[rev-vdW-DF2] elementary step SiBrN(CH3)2* + * → N(CH3)2* + SiBr* on Si-terminated NbSi2(10-12) (remark: not checked against measurements): reaction energy (each species adsorbed separately) = -0.36 eV
[HSE06] sapphire (Al2O3), C dopant on an O site, charge 0, spin 1, about C2 symmetry, nucleus: O with 4 Al at 1.85 to 1.98 Å, 2.72 Å from the atom with the most spin, mean of 2 alike: net p spin on the atom (in its PAW sphere) = 0.023 electrons
[CCSD(T)//ωB97X-D3(BJ)] BClBr2 → BBr2 + Cl (gas phase) (remark: not checked against measurements): bond dissociation energy at 0 K = 4.98 eV
[transition-state theory on r2SCAN+rVV10] bare Ru(0001), reaction HfCl4 → HfCl4* (between the inhibitors) at a full inhibitor layer of ethanol (bound by EtOH → C2H5O* + ½ H2; 5.7 per nm²), 1.57 nm² cell, gas at 10 Pa (remark: not checked against measurements; from a constrained structure, not a true saddle; the inhibitors move aside, over an unknown barrier; the top may be a constrained point on the way into the layer; with estimated vibrations): Arrhenius activation energy of the reaction from the adsorbed state (250 °C) = 0.10 eV, log10 of the prefactor of the reaction from the adsorbed state in s⁻¹ (250 °C) = 12.1, log10 of the rate constant of the reaction from the adsorbed state in s⁻¹ (250 °C) = 11.1, log10 of the reverse rate constant in s⁻¹ (250 °C) = -7.3, log10 of the reaction probability per collision (250 °C) = -4.3
[B3LYP-D4/C-PCM] first transition state in the aqueous cleavage of the Si-H bond of Si(SiH3)(NH2)(OH)-H (a cluster model of silicon with nitrogen) by F⁻, 3 further explicit waters, etchant at 1 mol/L, associative path; at this point: Si-F forms: Si-H distance (bond to the leaving group) = 1.499 Å, magnitude of the imaginary frequency = 123 cm-1, Si-F distance (forming bond) = 2.447 Å, angle between the forming bond and the bond to the leaving group = 174 degrees
[HSE06-D3(BJ)//r2SCAN+rVV10] hydroxylated ZrO2 (monoclinic) (-111), 4.5 bridging OH/nm^2, reaction O-Zr(C5H5)(NMe2)2* → O-Zr(C5H5)(NMeCH2)* + HNMe2 (hydrogen transfer between ligands; following O-H* + ZrCp(NMe2)3 → O-Zr(C5H5)(NMe2)2* + HNMe2; the grafted Zr is bonded to two O of the surface), 1.33 nm² surface cell (remark: not checked against measurements): reaction energy (to the separated products) = 2.32 eV, reaction energy (to the separated products, at the best site found) = 1.81 eV, reaction energy (to the adsorbed products, before desorption) = 1.75 eV, desorption energy of the gaseous product = 0.57 eV
[ωB97M-V//ωB97X-D3(BJ)] reaction IrH(PF3)2(g) + e⁻ → IrH(PF3)(g) + PF3⁺(g) + 2e⁻ (remark: not checked against measurements): thermochemical threshold energy at 0 K = 13.35 eV
[HSE06 (partly with r2SCAN force constants) + T-matrix and Boltzmann transport] MgO (Fm-3m), As dopant on a Mg site, charge state +3, free-carrier scattering neglected (remark: the same calculation in r2SCAN missed its lab check on dopants that give free carriers; the defect's scattering is probably a little low): threshold defect concentration (lowering the lattice thermal conductivity at 300 K by 10%) = 2.7e+19 cm⁻³, threshold defect concentration (lowering the lattice thermal conductivity at 300 K by 50%) = 4e+20 cm⁻³